DFT-r2SCAN predicts that Hg2P3Cl (C2/c) has an average Hg Bader charge of 0.40 e, an average P Bader charge of -0.05 e and an average Cl Bader charge of -0.67 e. DFT-r2SCAN predicts that Pd7Ga (Fm-3m) has an average Pd Bader charge of -0.10 e and an average Ga Bader charge of 0.68 e. DFT-r2SCAN gives Pt4Zn (I4/m) an average Pt Bader charge of -0.19 e and an average Zn Bader charge of 0.77 e. DFT-r2SCAN gives Pd7Sb3 (C2/m) an average Pd Bader charge of -0.24 e and an average Sb Bader charge of 0.57 e. DFT-r2SCAN gives Sc6Sb2TeSe3 (C2/m) an average Sc Bader charge of 1.57 e, an average Sb Bader charge of -1.65 e, an average Te Bader charge of -1.35 e and an average Se Bader charge of -1.59 e. DFT-r2SCAN predicts that Zr3Ru3SiP2 (P-62m) has an average Zr Bader charge of 1.66 e, an average Ru Bader charge of -0.73 e, an average Si Bader charge of -0.01 e and an average P Bader charge of -1.38 e. DFT-r2SCAN gives In2AsSe (P4/mmm) an average In Bader charge of 0.89 e, an average As Bader charge of -0.87 e and an average Se Bader charge of -0.92 e. r2SCAN+U gives InVBr2F (P4/mmm) an average In Bader charge of 0.76 e, an average V Bader charge of 1.50 e, an average Br Bader charge of -0.72 e and an average F Bader charge of -0.83 e. r2SCAN+U predicts that Ba3CoSn2O9 (P-3m1) has an average Ba Bader charge of 1.59 e, an average Co Bader charge of 1.88 e, an average Sn Bader charge of 2.55 e and an average O Bader charge of -1.31 e. r2SCAN+rVV10 predicts that tetragonal potassium hexabromotellurate has an average K Bader charge of 0.88 e, an average Te Bader charge of 1.42 e and an average Br Bader charge of -0.53 e. DFT-r2SCAN gives Al12Si (Im-3) an average Al Bader charge of 0.21 e and an average Si Bader charge of -2.51 e. r2SCAN+rVV10 gives C3H9ClOPdS (P2_1/c) an average Pd Bader charge of 0.42 e, an average H Bader charge of 0.08 e, an average C Bader charge of -0.21 e, an average O Bader charge of -1.34 e, an average S Bader charge of 1.39 e and an average Cl Bader charge of -0.56 e. DFT-r2SCAN predicts that edgarbaileyite (Hg6Si2O7) has an average Hg Bader charge of 0.59 e, an average Si Bader charge of 3.31 e and an average O Bader charge of -1.45 e. DFT-r2SCAN gives langasite-type BNGS an average Ba Bader charge of 1.66 e, an average Ga Bader charge of 1.98 e, an average Nb Bader charge of 2.92 e, an average Si Bader charge of 3.30 e and an average O Bader charge of -1.46 e. r2SCAN+rVV10 gives Cs2BeS2 (P2_1/c) an average Cs Bader charge of 0.80 e, an average Be Bader charge of 1.66 e and an average S Bader charge of -1.63 e. r2SCAN+rVV10 gives La6Sn2AsSe3 (C2/m) an average La Bader charge of 1.58 e, an average Sn Bader charge of -1.73 e, an average As Bader charge of -1.76 e and an average Se Bader charge of -1.41 e. DFT-r2SCAN gives TiNbMoAl (P4mm) an average Ti Bader charge of 1.09 e, an average Nb Bader charge of 0.28 e, an average Mo Bader charge of -0.93 e and an average Al Bader charge of -0.45 e. r2SCAN+rVV10 gives RbAsTe2 (P1) an average Rb Bader charge of 0.82 e, an average As Bader charge of 0.03 e and an average Te Bader charge of -0.42 e. DFT-r2SCAN gives ZrTa2P (Cmcm) an average Zr Bader charge of 1.31 e, an average Ta Bader charge of 0.26 e and an average P Bader charge of -1.83 e. DFT-r2SCAN predicts that AuSc6Se3S2 (C2/m) has an average Au Bader charge of -2.12 e, an average Sc Bader charge of 1.63 e, an average Se Bader charge of -1.48 e and an average S Bader charge of -1.61 e. r2SCAN+rVV10 predicts that Ba8Rh3Pt (R-3m) has an average Ba Bader charge of 0.86 e, an average Rh Bader charge of -1.73 e and an average Pt Bader charge of -1.66 e. DFT-r2SCAN gives Ca2AgO2(AsO4) (Cmc2_1) an average Ag Bader charge of 1.18 e, an average Ca Bader charge of 1.64 e, an average As Bader charge of 2.78 e and an average O Bader charge of -1.21 e. r2SCAN+rVV10 gives KCe2S6 (Immm) an average K Bader charge of 0.84 e, an average Ce Bader charge of 1.92 e and an average S Bader charge of -0.78 e. r2SCAN+rVV10 gives Bi3AlSe6 (Cmc2_1) an average Bi Bader charge of 1.22 e, an average Al Bader charge of 2.21 e and an average Se Bader charge of -0.98 e.